DFT results

We ran rev-vdW-DF2 on a free-standing 2D crystal of graphite (C) in P6_3/mmc, hexagonal (4 layers thick) and found that its mean nearest-neighbor separation is 1.423 angstrom, its out-of-plane distance between the outermost atoms is 10.02 angstrom and its avg. interlayer spacing is 3.339 angstrom.

We ran PBE+D3(BJ) on a sheet of Hf2ZrS5Se in Cm (2 layers) and found that its mean nearest-neighbor separation is 2.550 angstrom, its out-of-plane distance between the outermost atoms is 8.941 angstrom and its avg. interlayer spacing is 5.848 angstrom.

We ran GGA-PBEsol on the (010) surface of Na3Ag2Cl5 in Immm (8.3 Å film) and found that its mean nearest-neighbor separation is 2.715 angstrom, its vertical distance between the film's topmost and bottommost nuclei is 5.755 angstrom and its shortest interatomic contact is 2.675 angstrom.

When the (010) surface of TaNbSb2 in Imm2 (9.3 Å film) is calculated with GGA-PBEsol, the mean nearest-neighbor separation is 2.749 angstrom, the vertical distance between the film's topmost and bottommost nuclei is 7.826 angstrom and the shortest interatomic contact is 2.603 angstrom.

We ran GGA-PBE on the (0001) facet of rhombohedral Fe4Co in R-3m, rhombohedral (t_film = 4.1 Å) and found that its mean nearest-neighbor separation is 2.302 angstrom, its vertical distance between the film's topmost and bottommost nuclei is 3.084 angstrom and its shortest interatomic contact is 2.269 angstrom.

When the (010) facet of orthorhombic Zn5S2SeTe2 in Imm2, orthorhombic (t_film = 4.1 Å) is calculated with GGA-PBE, the mean nearest-neighbor separation is 2.400 angstrom, the vertical distance between the film's topmost and bottommost nuclei is 3.465 angstrom and the shortest interatomic contact is 2.257 angstrom.

We ran GGA-PBEsol on the (100) surface of Zr2SiGe in Pmn21 (7.6 Å film) and found that its mean nearest-neighbor separation is 2.582 angstrom, its vertical distance between the film's topmost and bottommost nuclei is 5.957 angstrom and its shortest interatomic contact is 2.467 angstrom.

When the (100) facet of monoclinic Li4Mg in C2/m, monoclinic (t_film = 6.8 Å) is calculated with GGA-PBEsol, the mean nearest-neighbor separation is 2.883 angstrom, the vertical distance between the film's topmost and bottommost nuclei is 5.376 angstrom and the shortest interatomic contact is 2.851 angstrom.

We ran GGA-PBE on the (11-20) facet of rhombohedral Si2CGe in R3m, rhombohedral (t_film = 3.6 Å) and found that its mean nearest-neighbor separation is 1.949 angstrom, its vertical distance between the film's topmost and bottommost nuclei is 2.743 angstrom and its shortest interatomic contact is 1.818 angstrom.

We ran GGA-PBEsol on the (100) facet of tetragonal VMoC in I-4m2, tetragonal (t_film = 6.2 Å) and found that its mean nearest-neighbor separation is 2.008 angstrom, its vertical distance between the film's topmost and bottommost nuclei is 4.421 angstrom and its shortest interatomic contact is 1.928 angstrom.

We ran r²SCAN on the (010) facet of orthorhombic TiMo3N2 in Imm2, orthorhombic (t_film = 6.3 Å) and found that its mean nearest-neighbor separation is 2.055 angstrom, its vertical distance between the film's topmost and bottommost nuclei is 4.543 angstrom and its shortest interatomic contact is 2.002 angstrom.

When the (100) facet of orthorhombic AgCuNiSn in Pmn2_1, orthorhombic (t_film = 6.7 Å) is calculated with GGA-PBE, the mean nearest-neighbor separation is 2.669 angstrom, the vertical distance between the film's topmost and bottommost nuclei is 4.855 angstrom and the shortest interatomic contact is 2.617 angstrom.

When the (110) facet of monoclinic NaCr2S4 in P2/m, monoclinic (t_film = 6.0 Å) is calculated with GGA-PBE, the mean nearest-neighbor separation is 2.336 angstrom, the vertical distance between the film's topmost and bottommost nuclei is 4.843 angstrom and the shortest interatomic contact is 2.252 angstrom.

We ran r²SCAN on the (110) facet of orthorhombic Ge2N2O in Cmc2_1, orthorhombic (t_film = 9.8 Å) and found that its mean nearest-neighbor separation is 1.772 angstrom, its vertical distance between the film's topmost and bottommost nuclei is 8.231 angstrom and its shortest interatomic contact is 1.722 angstrom.

When a thin film exposing the (11-20) face of ScAlN2 (film thickness ~8 Å, {110}-oriented with respect to the parent cubic axes, B in place of the outermost Al) is calculated with GGA-PBEsol, the mean nearest-neighbor separation is 1.867 angstrom, the out-of-plane distance between the outermost atoms is 6.096 angstrom and the nearest-neighbour separation between a substitutional atom and the host film is 1.537 angstrom.

We ran GGA-PBEsol on the (0001) facet of rhombohedral Bi2O3 in R-3c, rhombohedral (t_film = 9.2 Å) and found that its mean nearest-neighbor separation is 2.198 angstrom, its vertical distance between the film's topmost and bottommost nuclei is 8.431 angstrom and its shortest interatomic contact is 2.097 angstrom.